## Sc(MeCp)3 adsorbed on Al/Sc-terminated Al3Sc(111) precovered with 2.5 CH3CH(CH2)CH3 per nm², slab area 2.03 × 10⁻¹⁴ cm² per cell
rev-vdW-DF2 results
remark: this method missed its lab check on clean surfaces
adsorption energy, with more negative values meaning stronger binding: -1.61 eV
ΔΔE_ads vs. clean surface (positive = weaker binding): 0.02 eV

## SiH₄ adsorbed on Si-terminated CoSi₂(111) precovered with 2.7 cyclopentadienyl (Cp) per nm², slab area 1.49 × 10⁻¹⁴ cm² per cell
r2SCAN+rVV10//rev-vdW-DF2 results
remark: the same calculation in rev-vdW-DF2 missed its lab check on clean surfaces; the search may have missed a lower arrangement of the layer
adsorption energy, with more negative values meaning stronger binding: -0.24 eV

## Si2H6 adsorbed on Ru(0001) precovered with 11.8 F per nm², 1.02 nm² cell
rev-vdW-DF2 results
remark: this method missed its lab check on clean surfaces; it may split as it lands
adsorption energy, with more negative values meaning stronger binding: -1.57 eV

## ZrCl4 adsorbed on GaAs(100)-(2×2), ending in As dimers with one H each, coverage 0.78 per nm², intact
RPBE-D3//r2SCAN+rVV10 results
remark: not checked against measurements
Ead (negative values indicate attraction to the surface): -0.85 eV

## CH₃CH₂OH adsorbate on Rh(111) predosed with 1.3 hfac per square nanometre, 1.57 nm² cell, hfac: hexafluoroacetylacetonate
RPBE//rev-vdW-DF2 results
remark: the same calculation in rev-vdW-DF2 missed its lab check on clean surfaces
adsorption energy, with more negative values meaning stronger binding: -0.18 eV

## SiMe3Cl adsorbed on fluorinated MgO(111), with 13.1 bridging F per nm², coverage 1.09 per nm², intact
rev-vdW-DF2//r2SCAN+rVV10 results
remark: not checked against measurements
Ead (negative values indicate attraction to the surface): -0.26 eV

## NiCl₂(ads) on NiSi₂(111) with Si termination and a precoverage of 15.6 Si/nm², slab area 1.15 × 10⁻¹⁴ cm² per cell
r2SCAN+rVV10//rev-vdW-DF2 results
remark: the same calculation in rev-vdW-DF2 missed its lab check on clean surfaces; an adsorbed state may be short-lived; it may split as it lands
adsorption energy, with more negative values meaning stronger binding: -2.91 eV
ΔΔE_ads vs. clean surface (positive = weaker binding): -0.14 eV

## ZnEt2 adsorbed on hydroxylated rutile SnO2(110), with 4.7 terminal OH and 4.7 bridging OH per nm², adsorbed as the whole molecule, 0.78 per square nanometre
r2SCAN+rVV10 results
remark: not checked against measurements; the gap nearly closes, so it's sensitive to the cell and method; depends on the slab's thickness; at best metastable, as a reacted form is lower in r2SCAN+rVV10
Ead (negative values indicate attraction to the surface): -0.70 eV

## Mo(C₆H₆)₂ on the Si-terminated (112) surface of tetragonal MoSi₂ bearing 4.8 CH₃ species per nm², slab area 1.65 × 10⁻¹⁴ cm² per cell
r2SCAN+rVV10//rev-vdW-DF2 results
remark: the same calculation in rev-vdW-DF2 missed its lab check on clean surfaces
adsorption energy, with more negative values meaning stronger binding: -0.65 eV
ΔΔE_ads vs. clean surface (positive = weaker binding): 0.46 eV

## SiHCl₃ on the Ni/Si-terminated NiSi(010) surface (b < a < c setting)
RPBE//rev-vdW-DF2 results
remark: the same calculation in rev-vdW-DF2 missed its lab check; some starts fell apart, so it may be short-lived
adsorption energy, with more negative values meaning stronger binding: 0.14 eV
formation energy w.r.t. HCl(g) + SiH₄(g) + H₂(g): -2.00 eV

## PH3 adsorbed on AlN(0001), with three F for every four top Al atoms, coverage 1.00 per nm², intact
r2SCAN+rVV10 results
remark: not checked against measurements; the slab has an unscreened polarization field; a bond of the surface opens
Ead (negative values indicate attraction to the surface): -1.84 eV

## HCOOH adsorbed on a free monolayer of h-BN, coverage 0.74 per nm², intact
RPBE-D3//r2SCAN+rVV10 results
remark: not checked against measurements
Ead (negative values indicate attraction to the surface): -0.25 eV

## SiHCl₃ on Si-terminated MnP-type RhSi(011) (cell axes b < a < c) pre-covered with 10.1 F/nm², slab area 1.58 × 10⁻¹⁴ cm² per cell
r2SCAN+rVV10//rev-vdW-DF2 results
remark: the same calculation in rev-vdW-DF2 missed its lab check on clean surfaces; the surface itself rearranges; the layer rearranges into a lower form than its reference; may include a further rebuilding of the surface
adsorption energy, with more negative values meaning stronger binding: -0.58 eV

## adsorbed WF₆ on 4H-SiC(000-1):H with every surface C site bearing one H, adsorbed as the whole molecule, 1.02 per square nanometre
rev-vdW-DF2//r2SCAN+rVV10 results
remark: not checked against measurements; the gap nearly closes, so it's sensitive to the cell and method
Ead (negative values indicate attraction to the surface): -0.40 eV

## W(NtBu)2(NMe2)2 adsorbed on Ge(100)-(2×1), with one Cl on each dimer atom, adsorbed as the whole molecule, 0.39 per square nanometre
RPBE-D3//r2SCAN+rVV10 results
remark: not checked against measurements; the gap nearly closes, so it's sensitive to the cell and method
Ead (negative values indicate attraction to the surface): -0.57 eV

## Si(OEt)4 adsorbed on α-cristobalite SiO2(101) with 4.9 F per nm², adsorbed as the whole molecule, 0.61 per square nanometre
RPBE-D3//r2SCAN+rVV10 results
remark: not checked against measurements
Ead (negative values indicate attraction to the surface): -0.58 eV